Simulation summary

According to hybrid DFT (HSE06), rock salt silver monobromide [Fm-3m, no. 225] has a calculated minimum direct band gap of 3.82 eV. In the lab, AgBr (phase not stated) shows a smallest direct gap of 4.44 eV (4.2 K, exciton peak plus binding energy, optical absorption).